defective SrTiO3 in the perovskite structure with 1 O vacancy and 2 Ti-site In per 8 f.u., lowest arrangement found, stress-free, space group P1, pseudocubic axes a ≤ b ≤ c, single domain at 0 K and fixed strain; LDA (remark: the same calculation in r2SCAN+rVV10 missed its lab check; the cell is polar, so this may be a frozen ferroelectric's response; omits the quantum motion that keeps real SrTiO3 non-polar); minimum principal static relative permittivity: 54.0; intermediate principal component of the diagonalized static dielectric tensor: 94.8; ε_static (largest eigenvalue): 100
SiCl3OCH(CH3)2* → CH3CH(CH3)O* + SiCl3* on Si-terminated C54-TiSi2(111); harmonic transition-state theory on r2SCAN+rVV10//rev-vdW-DF2 (remark: the same calculation in rev-vdW-DF2 missed its lab check on barriers; only an estimate, as no saddle converged); log10 of the forward rate constant in s⁻¹ at 200 °C: -4.1; log10 of the forward rate constant in s⁻¹ at 300 °C: -1.4; log10 of the forward rate constant in s⁻¹ at 400 °C: 0.5; log₁₀(k_−1/s⁻¹), reverse step, per site with θ = 1 for each reacting adsorbate, T = 300 °C: -4.2; log10 of the reactive sticking probability at 300 °C: -14.1
oxygen vacancy in amorphous mixed In–Zn oxide, metal ratio In:Zn = 1:2, 156-atom sample no. 4, Fermi level at the conduction band minimum, against ½O2; DD-PBE0 (remark: a learned potential made the glass; not checked against measurements); minimum formation energy among the sites for charge +2: 1.99 eV; minimum formation energy among the sites for charge 0: 2.48 eV
HfO2(-111) (monoclinic, clean surface), reacted SiH2(NHtBu)2 (split into C4H12NSi (on Hf and O) and C4H10N (on Hf)), coverage 0.76 per nm²; r2SCAN on r2SCAN+rVV10 geometries (remark: other products may be lower); vacuum level (VL) shift due to the adsorbate, referenced to the adsorbate-free surface: -1.04 eV
reaction CH3* → CH2* + H* on Al-terminated θ-CuAl2(001) precovered with 4.1 CH3 per nm², 1.46 nm² cell; harmonic transition-state theory on rev-vdW-DF2 (remark: this method missed its lab check on clean surfaces' barriers; the surface itself rearranges); log10 of the forward rate constant in s⁻¹ at 200 °C: -1.5; log10 of the forward rate constant in s⁻¹ at 300 °C: 0.9; log10 of the forward rate constant in s⁻¹ at 400 °C: 2.7; log₁₀(k_−1/s⁻¹), reverse step, per site with θ = 1 for each reacting adsorbate, T = 300 °C: -0.9
amorphous TiO2 surface bearing 4.1 OH groups per nm², reaction EtOH → OEt* + H* (by O-H scission; EtOH = ethanol), 1.46 nm² cell; optB88-vdW//r2SCAN+rVV10 (remark: not checked against measurements; one patch of a glass that a learned potential made); reaction energy to the adsorbed products, relative to the separated reactants: -0.73 eV
low-density amorphous InGaZnO4 (5.53 g/cm³), O atom (bonded to 1 In, 1 Ga and 2 Zn at 2.00 to 2.15 Å), defect-free, quenched sample 5; r2SCAN with semicore states (remark: such values missed their lab check; a learned potential made the glass); C_Q(¹⁷O): 2.55 MHz
the aqueous cleavage of the Y-O bond of Y(OH)F(H2O)-OY(OH)2(H2O) (a cluster model of Y2O3) by HF, 3 further explicit waters, etchant at 1 mol/L, a path on which the metal first binds the new group; LC-ωPBE-D3(BJ)/SMD//B3LYP-D4 (remark: this method missed its lab check; includes the metal's uptake of water; the metal may hold too few waters; forms with a further bridge, which can be much lower, were left out); ΔGRC relative to isolated reactants (T = 25 °C): -99.6 kJ/mol; Gibbs free energy change at 25 °C from the separated reactants to transition state 1 (Y-F bond-forming step): -62.8 kJ/mol; Gibbs free energy at 25 °C of intermediate Int1 (after the metal binds a new ligand other than water, before bond cleavage) referenced to the infinitely separated reactants: -120.2 kJ/mol; Gibbs energy of the 2nd intermediate with respect to the infinitely separated reactants at 25 °C (bond retained, new group other than water coordinated to the metal): -80.1 kJ/mol; Gibbs free energy of TS3 (Y-O bond cleavage) relative to the separated reactants at 25 °C: -79.0 kJ/mol; G(product complex) − G(separated reactants) at 25 °C: -89.3 kJ/mol
Pca2_1 Hf0.5Zr0.5O2 (010) slab in vacuum (6 cation layers), polar axis c, Hf and Zr in alternate planes, with 2 HCl taken up on each face per 27 Å² cell; r2SCAN+rVV10 (remark: not checked against measurements); mean metal–ligand bond distance ⟨d⟩ in metal layer 1 numbered from the surface and averaged over the two faces: 2.216 Å; mean metal–ligand bond distance ⟨d⟩ in metal layer 2 numbered from the surface and averaged over the two faces: 2.138 Å; mean metal–ligand bond distance ⟨d⟩ in metal layer 3 numbered from the surface and averaged over the two faces: 2.141 Å
one F adatom on unsupported puckered single-layer SnS; r2SCAN+rVV10 + SOC (remark: one charge is never the lowest in HSE06 (negative U); such values missed their lab check); (+/0) level relative to the valence band maximum: 0.78 eV; (+/0) level's depth below the conduction band minimum: 1.01 eV; position of the +1/0 defect transition level relative to E_vac: -4.18 eV; (0/-) level relative to the valence band maximum: 0.55 eV; (0/-) level's depth below the conduction band minimum: 1.24 eV; position of the 0/-1 defect transition level relative to E_vac: -4.41 eV
wurtzite GaN alloyed with Mg and W at 25% and 8.33% of the cation sites, respectively, stress-free, one quasi-random Ga32Mg12W4N48 cell; r2SCAN (remark: not checked against measurements); clamped static relative permittivity perpendicular to the c axis: 11.31; c-axis static dielectric constant, strain-clamped: 12.56
H-terminated Si(100)-(2×1), one H per surface dimer atom, reaction Si(nPr)(OMe)3 → Si(nPr)(OMe)2* + OMe* (opening one of the surface's Si-Si bonds; Si(nPr)(OMe)3 = trimethoxy(propyl)silane), 1.18 nm² cell; rev-vdW-DF2//r2SCAN+rVV10 (remark: not checked against measurements); reaction energy to the adsorbed products, relative to the separated reactants: 0.01 eV
SiH3Cl bound to hydroxylated monoclinic ZrO2(-111), areal density of bridging OH 4.5/nm², coverage 0.75 per nm², intact; ωB97M-V//r2SCAN+rVV10 (remark: not checked against measurements; a bond of the surface opens); adsorbate binding energy Eb (more negative = stronger binding): -1.63 eV
MgAl2O4 (space group Fd-3m), cleavage on the (100) plane, spinel structure, a corrugated cut whose sides interlock by 0.22 Å, with O outermost on both sides; r2SCAN (remark: this cut was chosen for its relaxed work, and a flat one may break fewer bonds); areal density of broken bonds: 30.7 per nm²
H2 adsorbed on Si-terminated ZrSi2(021) (axes c < a < b); rev-vdW-DF2; nearest-neighbour H_ads–Zr_surf distance: 2.17 Å; intra-adsorbate H–H bond length: 0.80 Å
the gas-phase dissociation NiCl2(NMe3) → NiCl2 + NMe3; ωB97M-V//ωB97X-D3(BJ) (remark: not checked against measurements); bond dissociation energy D_0: 1.38 eV
amorphous indium gallium zinc oxide with an atomic ratio of In:Ga:Zn = 2:1:2, O atom (bonded to 3 In and 1 Ga at 1.97 to 2.60 Å), defect-free, quenched sample 3; r2SCAN with semicore states (remark: such values missed their lab check; a learned potential made the glass); C_Q(¹⁷O): 3.78 MHz
coherent epitaxial Cu film on Rh(100), 1 monolayer; r2SCAN+rVV10; work function Φ: 4.49 eV; nearest-neighbour distance between first-layer atoms and substrate Rh atoms: 2.57 Å; net atomic charge from Bader analysis, per first-layer atom: 0.10 e; surface-layer spin moment per atom, magnitude, from Hirshfeld analysis: 0.00 Bohr magnetons; surface d-band center vs. EF, top layer: -2.13 eV
clean AlN(10-10) surface, N atom (bonded to 2 H and C, and to Al of the surface; donating an H bond to N) of intact adsorbed aniline, coverage 1.08 per nm²; r2SCAN ΔSCF on r2SCAN+rVV10 geometries (remark: its lab check passed, but had no case like this); N 1s binding energy (referenced to the vacuum level of the adsorbate-free surface, calibrated to one measured line): 405.79 eV; ΔEB(N 1s) relative to the substrate line: 4.68 eV; initial-state component of the N 1s binding energy shift with respect to the substrate line: 3.66 eV; core-hole screening contribution to the N 1s BE shift relative to the substrate signal: 1.02 eV
Li–Ag pair (neutral atoms, isolated), lowest electronic state found, relative to the separate atoms; scalar-relativistic Hartree-Fock (remark: not checked against measurements); two-body interaction energy at 0.1 Å separation: 9487.5 eV; two-body interaction energy at 0.125 Å separation: 6534.3 eV; two-body interaction energy at 0.15 Å separation: 4740.3 eV; two-body interaction energy at 0.2 Å separation: 2801.3 eV; two-body interaction energy at 0.25 Å separation: 1816.6 eV; two-body interaction energy at 0.3 Å separation: 1218.9 eV
a-InZnO (In:Zn = 2:1), O atom (bonded to 4 In; 2.73 Å from the defect) at interstitial H (charge +1; as a hydroxyl; nearest metals Zn at 2.3 Å, In at 2.6 Å, In at 2.6 Å, Zn at 2.6 Å and In at 2.9 Å); r2SCAN (remark: such values missed their lab check; a learned potential made the glass); C_Q(¹⁷O): 1.86 MHz; asymmetry parameter of the nuclear quadrupole interaction: 0.85
H3PO4-promoted aqueous Si–Cl hydrolysis in Si(SiH3)3–Cl (a model cluster for Si after halogen etching), 3 further explicit waters, etchant at 1 mol/L, associative path; ωB97M-V/C-PCM//B3LYP-D4 (remark: this method missed its lab check); activation free energy at 25 °C (largest rise from the reactants or any earlier minimum): 41.6 kJ/mol; base-10 logarithm of the per-bond Eyring rate in s⁻¹ at 25 °C and an etchant concentration of 1 mol L⁻¹: 5.5
formation of [NbO(C2O4)(OH)(H2O)2] from [NbO(OH)3(H2O)2] and C2H2O4 in aqueous solution with release of 2 H2O, ligand, in any protonation state: oxalate; ωB97M-V/SMD//B3LYP-D4 with 12 explicit outer waters plus a DLPNO-CCSD(T) correction found without them (remark: not checked against measurements, and ωB97M-V/SMD's mean absolute error on binding constants is 1.8 log units); decimal logarithm of the equilibrium constant K at 25 °C: 9.3
amorphous In-Ga-Zn oxide (In:Ga:Zn = 3:2:1), O atom (bonded to 1 In, 2 Ga and 1 Zn; 3.68 Å from the defect) at an O vacancy holding one H (charge +1; as H on metal; the missing O was bonded to 2 In and 1 Zn; nearest metals In at 1.9 Å, Zn at 2.3 Å, In at 2.6 Å, Ga at 2.9 Å and Ga at 3.3 Å); r2SCAN (remark: such values missed their lab check; a learned potential made the glass; includes a lasting rearrangement of the glass); C_Q(¹⁷O): 3.31 MHz; asymmetry parameter of the nuclear quadrupole interaction: 0.72